At the PBEsol level, Li2TlAs [Fm-3m] shows a formation energy of -0.4 eV per atom.
At the PET-OMat-S (machine-learned potential) level, Ba2Sr2Pd [P4/mmm] shows a formation energy of -0.3 eV per atom.
According to rev-vdW-DF2, monoclinic Mg2Cd4SeSTe4 [C2, No. 5] (remark: doubtful: it includes the strain energy of another functional's geometry) has a formation energy of -0.5 eV per atom.
At the optB88-vdW level, orthorhombic WRu2Ir [Cmcm, No. 63] (remark: doubtful: it includes the strain energy of another functional's geometry) shows a formation energy of -0.2 eV per atom.
At the MACE-MPA-0 (machine-learned potential) level, Ga3AlP4 [Pm] shows a formation energy of -0.5 eV per atom.
According to rVV10, monoclinic SnPtS3Se [Cm, No. 8] has a formation energy of -0.4 eV per atom.
According to SevenNet-l3i5 (machine-learned potential), orthorhombic TiTaMo2 [Pmmm, No. 47] has a formation energy of -0.1 eV per atom.
According to PBEsol, cubic NiAuIn [F-43m, No. 216] has a formation energy of 0.0 eV per atom.